Computed values

DFT-LDA run on ordered AlP0.2Sb0.8(1 0 0) surface in I-4, #82, slab thickness = 4.7 Å (remark: doubtful: it includes the strain energy of another functional's geometry) finished: surface energy per unit area = 0.9 J m-2
HISS run on bismuth oxide(0 1 0) surface in Pbcn, #60, slab thickness = 10.4 Å (remark: doubtful: it includes the strain energy of another functional's geometry) finished: surface energy per unit area = 0.2 J m-2